Computed values

amorphous InGaZnO4, Zn atom (with a share of the trapped electrons; neighbours O at 1.95 and 1.97 Å; H at 1.61 Å; nearest metal In at 2.63 Å; 1.61 Å from the defect) at an O vacancy holding one H (charge -1; as H on metal; the missing O was bonded to 2 In and 2 Zn; nearest metals Zn at 1.8 Å, Zn at 2.0 Å, In at 2.1 Å, In at 2.6 Å and Zn at 3.8 Å) | r2SCAN (remark: such values missed their lab check; a learned potential made the glass; it may ionize in a larger cell; metals trap two of the electrons, and in HSE06 such forms are almost never as stable as charge +1) | quadrupole coupling C_Q of ⁶⁷Zn 29.2 MHz | field-gradient asymmetry η 0.34
α-quartz SiO2(10-10) surface with 7.6 vicinal Si-OH groups per nm², etch step (*O)2SiF2 + HF(g) → (*O)SiF3 + *OH (HF breaking the Si-O back bond, with a neighbouring group of the surface as the proton's relay; once the site has reacted with 1 HF), 1.31 nm² supercell | r2SCAN+rVV10 | lower bound on the transition state's imaginary frequency 348 cm-1
Ru(cyclo[CCHCHCHCHCH]) adsorbed on Ru/Si-terminated CsCl-type RuSi(110) precovered with 14.4 Si per nm², 0.97 nm² surface supercell | rev-vdW-DF2 (remark: this method missed its lab check on clean surfaces; the surface itself rearranges; it binds differently on the clean surface) | change in adsorption energy from the clean surface (positive if weaker) -1.48 eV
elementary step AlH(CH3)2Cl* + * → AlH(CH3)2* + Cl* on Ni2Al3(10-11) with Al termination | rev-vdW-DF2 (remark: an earlier saddle may be higher) | Al-Cl distance in the transition state (breaking bond) 3.28 Å | magnitude of the transition state's imaginary frequency (rigid slab) 35 cm-1 | net Bader charge on the adsorbate in the transition state -1.35 e | zero-point correction to the forward barrier -0.01 eV
fluorinated wurtzite ZnO(10-10) with 11.9 F per nm², surface Zn atom (bonded to 2 F and O, and to F of the adsorbate; 1.1 Å below the adsorbate-free surface's top heavy atom) beside reacted WF6 (split into F5W (on O and Zn) and F (on Zn)), surface concentration Γ = 0.75 nm⁻² | PBEsol ΔSCF on r2SCAN+rVV10 geometries (remark: its lab check passed, but had no case like this; the surface is metastable, as it has a lower form; its calibration, in a metal, may not carry over; other products may be lower) | core-level Zn 2p3/2 binding energy (from the vacuum level of the adsorbate-free surface, calibrated to one measured line) 1028.06 eV
In-Ga-Zn oxide (amorphous, 1:4:1 metal atomic ratio), O atom (bonded to 1 In and 2 Ga; 2.99 Å from the defect) at interstitial H (charge -1; as a hydroxyl; nearest metals Ga at 2.5 Å, Zn at 2.7 Å, In at 2.7 Å, Ga at 3.0 Å and In at 3.0 Å) | r2SCAN (remark: such values missed their lab check; a learned potential made the glass; it may ionize in a larger cell; metals trap two of the electrons, and in HSE06 such forms are almost never as stable as charge +1; includes a lasting rearrangement of the glass) | quadrupole coupling C_Q of ¹⁷O 4.40 MHz | field-gradient asymmetry η 0.82
Ge(100)-(2×1) passivated with one I per dimer atom (two per dimer), etch step (*Ge)2(*GeI)GeI + H2O(g) + H2O(g) → (*Ge)2(*GeI)Ge(OH) + HI(g) + H2O(g) (H2O replacing I, with a second H2O as the proton's relay), surface unit cell of 1.28 nm² | HSE06-D3(BJ)//r2SCAN+rVV10 (remark: not checked against measurements) | co-adsorption energy of both molecules before reaction (negative if bound) -0.57 eV | reaction energy (from the separated reactants to the separated products) 0.95 eV | reaction energy (from the separated reactants to the adsorbed products, before desorption) 0.29 eV | desorption energy of both gaseous products 0.66 eV
monoclinic zirconia, As-for-O substitution (As_O), As relaxed away from the three-coordinate oxygen site, resembling a vacancy–interstitial complex, +5 charge state | PBEsol | on-site force constant of As (softest direction) 15.4 eV/Å² | on-site force constant of As (intermediate direction) 19.9 eV/Å² | on-site force constant of As (stiffest direction) 37.2 eV/Å²
amorphous In-Zn-O with In:Zn = 1:3, 54 Zn atoms, defect-free quenched configuration #5 | LAK on r2SCAN geometries (remark: such values missed their lab check; a learned potential made the glass) | mean size of the quadrupole coupling C_Q of ⁶⁷Zn (over all) 20.9 MHz | mean size of the quadrupole coupling C_Q of ⁶⁷Zn (over the 49 bonded to 4 O) 21.7 MHz | mean size of the quadrupole coupling C_Q of ⁶⁷Zn (over the 4 bonded to 5 O) 13.9 MHz
hexagonal La2O3(0001) hydroxylated to 10.0 OH groups per nm², band of the rock of CH3 bonded to Si (the higher in wavenumber of 2 such; 3 modes per cell) at the reacting site after the step O-H* + SiMe3(NMe2) → O-SiMe3* + HNMe2, 1.2 nm² supercell | r2SCAN+rVV10 (remark: such values missed their lab check in r2SCAN+rVV10; one of several forms of this termination; the product may have lower forms) | harmonic wavenumber of the band's lowest mode 820 cm-1 | harmonic wavenumber of the band's highest mode 836 cm-1
V_O carrying 2 extra H atoms near the Al2O3/GaN(0001) heterointerface, Al2O3/GaN interface #1 (Ga-polar, (0001)), 1.1 Å on the amorphous Al2O3 side | HSE06 (remark: one site in one model; the passivant doesn't stay bonded at the defect) | net spin moment (charge state +3) 1 μB | largest Hirshfeld spin of one atom, on Ga (charge state +3) 0.43 μB
β-Si3N4(0001) (NH2: 6.0 nm⁻², NH: 6.0 nm⁻²), band of the wag of NH2 bonded to Mo (one mode per cell) at the reacting site after the step N-MoCl4* + NH3 → N-MoCl3(NH2)* + HCl (earlier: MoCl5 binds at N-H and loses Cl as HCl; one surface proton had also moved), 1.5 nm² supercell | rev-vdW-DF2 (remark: not checked against measurements; the product may have lower forms; less sure, as it couples to atoms that were held) | infrared intensity (per cell, field normal to the surface) 11 km/mol
C on Si's site near the interface of nitrided SiO2 on the polar faces of 4H-SiC, 0.9 Å into the amorphous SiO2 from interface 2, the C face, (000-1), of 4H-SiC against nitrided SiO2, at a site bonded to 1 C + 3 O, Fermi level at the VBM of 4H-SiC, against graphite and Si | r2SCAN (remark: one site in one model; includes a wider rearrangement of the stack; not converged with the cell's size; not checked against measurements) | formation energy (charge +2) 6.55 eV
the gas-phase ligand exchange TaH2I3 + AlH3 → TaH3I2 + AlH2I | PW6B95-D3(BJ)//ωB97X-D3(BJ) (remark: not checked against measurements; the saddle lies below the separated products) | activation enthalpy at 298 K (from separated reactants, singlet path) -126.0 kJ/mol
F-43m GaAs host with tin incorporated at 1.56% of the arsenic lattice positions (3.4×10²⁰ cm⁻³), ordered neutral dopants, r2SCAN lattice parameters of the pristine host, site symmetry -43m | r2SCAN (remark: not checked against measurements) | mean nearest-neighbor distance of Sn 2.551 Å | displacement of Sn from the lattice site 0.00 Å | mean nearest-neighbor distance of the replaced atom in the undoped host 2.454 Å
an SnS-type monolayer of PbSnSSe (Sn and S above, Pb and Se below), relaxed from a polar start | PBEsol (remark: not checked against measurements) | lattice constant along the armchair axis 4.311 Å | lattice constant along the zigzag axis 4.178 Å | thickness between its outer atomic planes 2.79 Å | polar displacement of the metals along the armchair axis 0.225 Å | in-plane 2D polarization 182 pC/m | electrostatic potential step (vacuum above minus below) -0.529 V
TaN (P-62m), B migration by the interstitial mechanism, at rest B takes a site of N and pushes that atom out, in the fastest direction, along [001], under 1 bar each of B2H6 and H2, as if the solution stayed dilute and no compound formed | r2SCAN + harmonic transition-state theory (remark: not checked against measurements; one saddle of the network is mostly a move of host atoms, with an assumed prefactor) | log10 of the permeability in atoms/(m s) (100 °C) -60.4 | log10 of the permeability in atoms/(m s) (400 °C) -20.9 | log10 of the permeability in atoms/(m s) (800 °C) -2.5
amorphous In-Ga-O with In:Ga = 1:2, O atom (bonded to 1 In and 2 Ga; 3.79 Å from the defect) at an O vacancy with one H 3.4 Å away (charge +1; as H on metal; the missing O was bonded to 1 In and 3 Ga; the metals nearest to the vacant site are Ga at 1.8 Å, Ga at 2.0 Å, Ga at 2.2 Å, In at 2.7 Å and Ga at 3.3 Å) | HSE06 on r2SCAN geometries (remark: such values missed their lab check; a learned potential made the glass; the sign means little, as η is near 1) | quadrupole coupling C_Q of ¹⁷O -5.07 MHz
O vacancy with 2 N in place of 2 O beside it near the interface of orthorhombic Hf0.5Zr0.5O2(100) on amorphous SiO2, within orthorhombic-phase Hf0.5Zr0.5O2 at a distance of 0.7 Å from interface 1 | HISS (remark: one site in one model; a metastable level in HSE06; involves a charge at which two N have bonded as N2 or its anion; includes a wider rearrangement of the stack; its depth differs with its charge; the same calculation in HSE06 missed its lab check) | transition level above valence band of orthorhombic Hf0.5Zr0.5O2 (+6/+5) 2.16 eV
silicon (Si), Au–Sb complex (Au_Si–Sb_Si), charge +1, spin 1/2, about Cs symmetry, nucleus: Si with 3 Si at 2.31 to 2.40 Å and 1 Au at 2.41 Å, 4.02 Å from the atom with the most spin, mean of 2 alike | r2SCAN on HSE06 geometries (remark: the ground state is unsure) | net spin on the atom (in its Voronoi cell) 0.055 electrons
second transition state in the aqueous cleavage of the Si-Si bond of SiH2(SiH3)-SiH3 (a cluster model of silicon) by HF, 2 further explicit waters, etchant at 1 mol/L, associative path; at this point: Si-Si breaks and H transfer | ωB97M-V/SMD//B3LYP-D4 | Si-Si Wiberg bond order (bond to the leaving group) 0.58 | intrinsic atomic orbital charge on the central Si 0.67 e | intrinsic atomic orbital charge on the leaving Si -0.02 e
vacancy-compensated Gd-doped Pca2₁ Hf0.5Zr0.5O2, Gd on 6.25% of cation sites and vacancies on 1.56% of O sites, (001) film with εxx = εyy = +2% in the film plane, one Hf15Zr15Gd2O63 SQS supercell, homogeneous reversal, former spacer layers carrying the polarization afterwards and former polar layers acting as spacers | LDA (remark: not checked against measurements) | energy of the reversed state relative to the start, with the dopants left in place 13.0 meV per formula unit | spontaneous polarization (half the charge switched along c) 45.2 μC/cm²
gas-phase process BCl3·py + e⁻ → [BCl2·py]⁺ + Cl⁻ + e⁻, py: pyridine | CCSD(T)//ωB97X-D3(BJ) (remark: not checked against measurements) | thermochemical threshold energy at 0 K 6.24 eV
bare Mo(110), one impact of a neutral 25 eV Kr atom, incident along the normal, on a line that passes 0.87 Å from Mo at the top and 0.84 Å from Mo 2.1 Å below the top, slab at 0 K, depths below the host's highest atom, negative above it | r2SCAN molecular dynamics (remark: one trajectory, not a mean) | distance from the projectile to its nearest atom (at 51.2 fs) 2.07 Å | distance from the projectile to its nearest atom (at 77 fs) 2.20 Å | distance from the projectile to its nearest atom (at 104.4 fs) 2.78 Å | distance from the projectile to its nearest atom (at 130.3 fs) 3.23 Å | distance from the projectile to its nearest atom (at 179.2 fs) 4.04 Å | distance from the projectile to its nearest atom (at 203.5 fs) 4.55 Å
amorphous In-Zn-O with In:Zn = 2:1, Zn atom (bonded to 4 O; 2.94 Å from the defect) at an O vacancy holding two H (charge 0; as two H on metals; the missing O was bonded to 1 In and 2 Zn; nearest metals Zn at 2.0 Å, In at 2.1 Å, Zn at 2.3 Å, In at 3.4 Å and In at 3.4 Å) | LAK on r2SCAN geometries (remark: such values missed their lab check; a learned potential made the glass) | quadrupole coupling C_Q of ⁶⁷Zn 16.5 MHz
normal spinel magnesium aluminate, Mn interstitial (Mn_i) | HSE06 (remark: a lower state may be missing; less sure for a partly filled d or f shell; the host's gap may be too narrow; this method missed its lab check) | transition level above valence band (+1/0) 6.56 eV | transition level below conduction band (+1/0) 0.63 eV
gaseous SnCp(OH), name: (cyclopentadienyl)(hydroxo)tin | binary-encounter-Bethe (BEB) theory on G0W0 levels//ωB97X-D3(BJ) (remark: not checked against measurements) | total electron-impact ionization cross section at 70 eV 18.7 Å² | total electron-impact ionization cross section at 100 eV 17.9 Å² | total electron-impact ionization cross section at 200 eV 14.0 Å² | total electron-impact ionization cross section at 500 eV 8.11 Å² | total electron-impact ionization cross section at 1000 eV 4.89 Å²
gas-phase dissociative electron attachment e⁻ + IrMe(CO)3 → Ir(CO)3 + CH3⁻ | CCSD(T)//ωB97X-D3(BJ) (remark: not checked against measurements) | thermochemical threshold energy at 0 K 2.81 eV
aqueous conversion of [Mg(C3H3O4)(H2O)4]⁺ (octahedral, singlet, ligand bound by 2 carboxyl O, protonated at carboxyl O) to [Mg(C3H3O4)(H2O)5]⁺ (octahedral, singlet, ligand bound by 1 carboxyl O, protonated at carboxyl O), balanced by liquid water; ligand, in any protonation state: malonate | r2SCAN-D4/SMD//B3LYP-D4 with no outer waters (remark: not checked against measurements) | standard Gibbs energy change at 25 °C 1.8 kJ/mol
bare Ta(110) surface, ordered monolayer of the phosphonic acid C8H19O3P (R-PO(OH)2 → RPO3* + H2, R = octyl), coverage 3.72 molecules nm⁻², 2 per surface cell | r2SCAN+rVV10 on rev-vdW-DF2 geometries (remark: this kind of calculation missed its lab check; such changes were mostly too negative) | change in work function on coating -2.56 eV
paratellurite (tellurium dioxide), Ir-for-Te substitution (Ir_Te) | HSE06 (remark: spin-orbit coupling matters here, and is left out; less sure for a partly filled d or f shell; the host's gap may be too narrow) | transition level above valence band (+2/+1) 0.67 eV | transition level below conduction band (+2/+1) 3.53 eV | transition level above valence band (+1/0) 1.30 eV | transition level below conduction band (+1/0) 2.89 eV | transition level above valence band (0/-1) 1.68 eV | transition level below conduction band (0/-1) 2.52 eV
gas-phase oxygen transfer Rh(acac) + N2O → RhO(acac) + N2, acac: acetylacetonate | PW6B95-D3(BJ)//ωB97X-D3(BJ) (remark: the same calculation in ωB97M-V missed its lab check on activation energies; a ground state's spin is unsure; a lower saddle may exist; a far lower saddle may exist) | activation enthalpy at 298 K (from separated reactants, triplet path) 4.6 kJ/mol